At the r2SCAN+rVV10 level, K3Au3As2 in R-3m, No. 166 shows a formation energy of -0.54 eV per atom. At the DFT-r2SCAN level, ZnRh2Te2 in P3m1, No. 156 shows a formation energy of -0.20 eV per atom. At the r2SCAN+rVV10 level, CsCuTeS3 in P2_13, No. 198 shows a formation energy of -0.56 eV per atom. According to DFT-PBE, thorium monophosphide in Fm-3m, No. 225 has a formation energy of -1.58 eV per atom. Experimentally, it has a formation enthalpy of -361.3 kJ/mol (298 K, relative to white phosphorus). At the DFT-PBE level, LaAuBi in P6_3/mmc, No. 194 shows a formation energy of -0.71 eV per atom. At the DFT-r2SCAN level, ThFeH6 in R-3m, No. 166 shows a formation energy of -0.32 eV per atom. At the DFT-r2SCAN level, holmium oxychloride in P4/nmm, No. 129 shows a formation energy of -3.45 eV per atom. Measurements on it find a formation enthalpy of -239.2 kcal/mol (298 K). According to DFT-r2SCAN, Ac2RuIn in Pmmn, No. 59 has a formation energy of -0.33 eV per atom. According to DFT-r2SCAN, samarium aluminate in Imma, No. 74 has a formation energy of -3.62 eV per atom. In the lab, SmAlO3 (perovskite, Pnma) shows a formation enthalpy of -1790 kJ/mol (298 K). At the DFT-r2SCAN level, ZrPdSb in Pnma shows a formation energy of -0.80 eV per atom. According to DFT-r2SCAN, YPtSi in Pnma, No. 62 has a formation energy of -1.28 eV per atom. At the DFT-r2SCAN level, Rb2ZnHfO4 in I-4, No. 82 shows a formation energy of -2.38 eV per atom.